Task: estimate the r2SCAN+rVV10 result for La8P3Se4S (space group R-3m, no. 166).
Answer: Fermi-level DOS projected onto La 5d orbitals (per eV per La atom) 0.52, Fermi-level DOS projected onto La 4f orbitals (per eV per La atom) 0.093, Fermi-level DOS projected onto P 3p orbitals (per eV per P atom) 0.052, Fermi-level DOS projected onto Se 4p orbitals (per eV per Se atom) 0.054 and Fermi-level DOS projected onto S 3p orbitals (per eV per S atom) 0.033